Crystal & Space group & Case & Method & Remark & Result \\
\hline
amorphous In-Ga-Zn-O (In:Ga:Zn = 5:1:6) & - & O atom (neighbours Ga at 1.89 Å (which has 4 O), Zn at 2.01 Å (4 O), Zn at 2.15 Å (3 O), In at 2.21 Å (6 O); 2.66 Å from the defect) at interstitial H (charge -1; as H on metal; nearest metals Zn at 1.6 Å, Zn at 1.7 Å, In at 3.1 Å, In at 3.4 Å and Zn at 3.4 Å) & r²SCAN & not checked against measurements; a learned potential made the glass; usually not the lowest form at this charge; includes a lasting rearrangement of the glass; without the cell's charged background, about 0.2 eV higher per unit of positive charge; with the core hole its sign may differ & O 1s binding energy shift without final-state effects, relative to the O average in the defect-free film 0.45 eV; initial-state ΔBE(O 1s) vs. the same atom without the defect 0.54 eV \\
Al & Fm-3m & vacancy-mediated migration of Ga, on Al's site, paired with a vacancy of Al & r²SCAN & - & local magnetic moment on Ga in the transition state 0 μ_B; relaxation volume at the saddle point 0.3 Å³; shortest Ga–Al separation in the transition-state geometry 2.78 angstrom \\
HCOOH(ads) → CHOH(ads) + O(ads) on MeCp-covered Ru(0001) (1.9 MeCp/nm²) & - & 1.59 nm² cell & RPBE//rev-vdW-DF2 & any barrier to entering the layer is left out & transition-state energy relative to the gas-phase reactant 0.92 eV \\
product complex for the gas-phase protonolysis reaction TaH3Br2 + H2 → TaH4Br + HBr & - & singlet & r2SCAN-D4//ωB97X-D3(BJ) & not checked against measurements & H − H(separated reactants) at 298 K 159.8 kJ mol⁻¹ \\
BH3 adsorbed on the Ir(111) surface with 1.9 preadsorbed acetylacetonate ligands per nm² & - & 1.61 nm² cell, acac: acetylacetonate & RPBE//rev-vdW-DF2 & the same calculation in rev-vdW-DF2 missed its lab check on clean surfaces; the clean surface's cell may differ in width & ΔE_ads relative to the clean surface (positive = weaker adsorption) 0.27 eV \\
aqueous species Hf(C6H5O3)(OH)(H2O)4²⁺ & - & pentagonal bipyramidal, singlet, ligand bound by 1 carbonyl O and 1 phenolic O; ligand, in any protonation state: maltolate & ωB97M-V/SMD//B3LYP-D4 with 12 explicit outer waters & - & summed IAO partial charge of the outer waters 0.54 e \\
amorphous Al2O3/amorphous InGaZnO4 heterostructure & - & O atom (bonded to 2 Al at 1.77 to 1.79 Å and 1 In at 2.01 Å; bonded to the added In; 0.7 Å into the amorphous Al2O3 from the interface) at In on Al's site (charge 0; 1.4 Å into the amorphous Al2O3 from the interface) in a stack & PBEsol ΔSCF on HSE06 geometries & atoms' shifts narrowly missed their lab check; one small model of the interface; includes a wider rearrangement of the stack; atoms move off their sites & O 1s core-level shift (CLS) referenced to the same atom in the defect-free cell -0.17 eV; initial-state contribution to the O 1s core-level shift relative to the same atom without the defect 0.13 eV; core-hole screening contribution to the O 1s shift with respect to the same atom in the absence of the defect -0.30 eV \\
4H-SiC & P63mc & F_i-Al_Si associate, 4H polytype, charge -1, spin 1/2, on the hexagonal site of Si, about C1 symmetry & r2SCAN on HSE06 geometries & this charge is never the stable one & summed spin population Σρ(Al) 0.04 electrons; summed spin population Σρ(C) 0.86 electrons; summed spin population Σρ(F) 0.06 electrons; summed spin population Σρ(Si) 0.04 electrons \\
sapphire (Al2O3) & - & H_i-Ga_Al associate, net spin 0 μB at charge +1 and 1 μB at charge 0, in a metastable form at charge 0 & HSE & one charge is never the lowest (negative U); from an extrapolated curve; such values missed their lab check & Franck–Condon energy EFC in final charge state 0, from the ground-state geometry of initial charge state +1 1.75 eV; Huang–Rhys factor in charge state 0, starting from the geometry of charge state +1 31 \\
amorphous In2O3 & - & O atom (bonded to 4 In; 3.10 Å from the defect) at interstitial H (charge +1; as a hydroxyl; nearest metals In at 2.6 Å, In at 2.6 Å, In at 2.6 Å, In at 2.7 Å and In at 2.8 Å) & HSE06 on r2SCAN geometries & such values missed their lab check; a learned potential made the glass & NQCC C_Q for ¹⁷O -2.55 MHz \\
Pca2₁ Hf0.5Zr0.5O2 with 6.25% Mg on cation sites, compensated by vacancies on 3.12% of O sites & - & (111) film at -2% biaxial strain, one quasi-random Hf15Zr15Mg2O62 cell, single domain, axis 1 the long one and 3 along the polarization as counted from fluorite & GGA-PBEsol & not checked against measurements & stress-form piezoelectric constant (e33) -1.20 C m⁻²; stress-form piezoelectric constant (e31) -0.35 C m⁻²; stress-form piezoelectric constant (e32) -1.22 C m⁻²; stress-form piezoelectric constant (e15) 0.01 C m⁻²; stress-form piezoelectric constant (e24) 0.79 C m⁻² \\
an extra Ti atom in amorphous Ga2O3 & - & charge +4, mean over cells & HSE06 on r2SCAN geometries & not checked against measurements; a learned potential made the glass; a lower path may be missing & Em for migration 10 Å away from the lowest-energy site 5.19 eV \\
bare RuAl(110) surface & - & etch step CH3Cl(g) → CH3 (on 1 Al and 2 Ru) + Cl (on 2 Ru) (CH3Cl breaking its C-Cl bond), 1.00 nm² cell & r2SCAN+rVV10 & r2SCAN+rVV10's magnetism here may be an artefact & r(Cl-C) at the TS, bond broken 2.37 angstrom; lower bound for the TS imaginary mode (magnitude) 287 cm^-1 \\
bare NiAl(110) & - & ordered monolayer of the carboxylic acid C12H22O2 (R-COOH → RCOO* + ½ H2, R = undec-10-enyl), 3.46 molecules per nm², 2 per cell & BEEF-vdW on rev-vdW-DF2 geometries & this kind of calculation missed its lab check; such changes were mostly too negative & work function change upon coating -1.30 eV \\
amorphous oxide of In and Ga in the atomic ratio 3:1 & - & In atom (bonded to 5 O; 2.79 Å from the defect) at an O vacancy (charge 0; the missing O was bonded to 3 In; nearest metals In at 1.6 Å, In at 2.2 Å, In at 2.6 Å, In at 2.8 Å and Ga at 3.0 Å) & HSE06 on r2SCAN geometries & such values missed their lab check, which had only other elements; a learned potential made the glass & quadrupole coupling constant C_Q of ¹¹⁵In 208 MHz \\
second transition state in the aqueous oxidation of the Si-Si bond of Si(SiH3)3-SiH3 (a cluster model of silicon) by H2O2 with NH3 & - & 3 further explicit waters, etchant at 1 mol/L, its parts already together, multistep oxidation; at this point: Si-O forms, Si-Si breaks and O-O breaks & B3LYP-D4/C-PCM & - & r(Si–Si_leaving) 2.470 angstrom; unsigned wavenumber of the imaginary mode 480 cm^-1; forming Si–O bond distance 2.539 angstrom; forming bond–leaving group bond angle 42 degrees \\